DFT results

At the r²SCAN level, Pt2RuV in P4/mmm shows a Drude plasma frequency of 5.84 eV, a root mean square (RMS) electron velocity on the Fermi surface of 5.20 ×10⁵ m/s, a resistivity–mean free path product (ρλ) of 7.89 ×10⁻¹⁶ Ω m², a lowest Drude plasma frequency of 5.77 eV, a Drude plasma energy (maximum over directions) of 5.98 eV and a ρλ along the most favorable axis of 7.48 ×10⁻¹⁶ Ω m². According to r²SCAN, Cu4Pd3Ni in Immm has a Ni 3d orbital occupancy per atom of 8.8, a Ni 3d-band center vs. EF (occupied states) of -1.60 eV, a Pd 4d orbital occupancy per atom of 9.4, a Pd 4d-band center vs. EF (occupied states) of -2.85 eV, a Cu 3d orbital occupancy per atom of 9.8 and a Cu 3d-band center vs. EF (occupied states) of -2.52 eV. According to r2SCAN+rVV10, Sn-119 Mossbauer data on Sn2Pa2Se7 in Imm2 has an average Mössbauer isomer shift (IS) referenced to CaSnO3 or SnO2 of 3.52 mm/s. According to r²SCAN, Al4Ru5Fe in P4/mmm has a N(EF) of 0.77 per eV per atom. According to r²SCAN, YRhPt2Ge2 in P-3m1 has a formation energy per atom of -0.9 eV per atom. At the r2SCAN+rVV10 level, TlK2RbCl4 in P2/m shows an average atomic basin volume of rubidium from Bader analysis of 28.0 Å3, an average atomic basin volume of potassium from Bader analysis of 21.3 Å3, an average atomic basin volume of thallium from Bader analysis of 33.3 Å3 and an average atomic basin volume of chlorine from Bader analysis of 37.6 Å3. At the r2SCAN shifted to the HSE06 gap level, AgCuS in Pnma shows a computed energy difference ΔE (absorption onset minus band gap) of 0.14 eV, a photon energy hν at the 10 per micron onset of direct absorption of 1.76 eV, a 589 nm absorption coefficient due to k-conserving transitions of 11 per μm and an ideal solar conversion efficiency of a 0.5 micron thick PV cell without phonon-assisted absorption of 29.3 %. According to r²SCAN, Zn4Cu2Sr3 in P-6m2 has an interband ε2 at 0.5 eV of 65, an interband ε2 at 0.75 eV of 25, an interband ε2 at 1 eV of 14, an interband ε2 at 1.25 eV of 16, an interband ε2 at 1.5 eV of 18 and an interband ε2 at 2 eV of 7.4. According to r2SCAN+rVV10 shifted to the HSE06 gap, CeNa5S4 in Immm has a refractive index extrapolated to infinite wavelength of 1.83, an optical permittivity ε_opt of 3.35, a RI at 589 nm of 1.87, a static electronic birefringence of 0.040, a double refraction for 589 nm light of 0.045 and a reciprocal dispersive power of 28. At the r²SCAN level, Ir2CoTi in P4/mmm shows a d(log moment)/d(log volume) of 2.34 and a B of 254 GPa. According to r²SCAN, the 99Ru Mössbauer spectrum of InRuSbO6 in P42nm has a δ(Ru) relative to metallic Ru of -0.27 mm/s, a Ru Mössbauer quadrupole coupling constant e²qQ of 1.39 mm/s, a Vzz(Ru) of 18.0 ×10²¹ V/m² and an asymmetry parameter η of the Ru EFG tensor of 0.14. According to r²SCAN, SnMg5Y6 in Cmmm has a 400–700 nm absorption cross section per volume of a sphere in water in the small-particle limit of 18 μm²/μm³ and a 700–1350 nm absorption cross section per volume of a sphere in water in the small-particle limit of 5.1 μm²/μm³.